Simulation summary

amorphous mixed oxide of indium, gallium and zinc in the atomic proportions 1:4:1, O atom (bonded to 3 Ga at 1.86 to 1.88 Å), quenched sample no. 5, free of defects; r²SCAN (remark: such values missed their lab check; a learned potential made the glass); ¹⁷O quadrupolar coupling constant C_Q: 5.76 MHz; η_Q: 0.17
amorphous GaZnO_x (Ga/Zn = 5/1), O atom (bonded to 3 Ga; to 4 Ga without the defect; 3.02 Å from the defect) at an O vacancy (charge 0; the missing O was bonded to 3 Ga and 1 Zn; nearest metals Ga at 1.4 Å, Ga at 1.8 Å, Zn at 2.6 Å, Ga at 2.8 Å and Ga at 3.5 Å); r²SCAN (remark: such values missed their lab check; a learned potential made the glass; includes a lasting rearrangement of the glass); ¹⁷O quadrupolar coupling constant C_Q: 5.79 MHz; η_Q: 0.23
amorphous mixed oxide of indium, gallium and zinc in the atomic proportions 1:3:6, O atom (bonded to 2 Ga and 1 Zn; 3.95 Å from the defect) at an O vacancy with one H 2.3 Å away (charge -1; as H on metal; the missing O was bonded to 1 Ga and 3 Zn; the metals nearest to the vacant site are Ga at 1.5 Å, Zn at 1.7 Å, Zn at 1.7 Å, Zn at 2.6 Å and In at 3.4 Å); r²SCAN (remark: such values missed their lab check; a learned potential made the glass; metals trap two of the electrons, and in HSE06 such forms are almost never as stable as charge +1); ¹⁷O quadrupolar coupling constant C_Q: 4.50 MHz; η_Q: 0.66
amorphous GaZnO_x (Ga/Zn = 1/5), O atom (bonded to 1 Ga and 2 Zn; to 1 Ga and 3 Zn without the defect; 3.26 Å from the defect) at an O vacancy holding two H (charge 0; as two H on metals; the missing O was bonded to 2 Ga and 1 Zn; nearest metals Ga at 1.8 Å, Zn at 2.0 Å, Ga at 2.8 Å, Zn at 3.2 Å and Zn at 3.3 Å); LAK on r²SCAN geometries (remark: such values missed their lab check; a learned potential made the glass; includes a lasting rearrangement of the glass); ¹⁷O quadrupolar coupling constant C_Q: 2.70 MHz